DFT results

- AlCuIrRu [P4mm]: PET-OMat-S (machine-learned potential) shear modulus (Hill average) 78.59 GPa, Young's modulus (Hill average) 207.9 GPa, elastic constant C11 294.2 GPa, elastic constant C12 144.0 GPa, elastic constant C13 182.4 GPa, elastic constant C33 194.0 GPa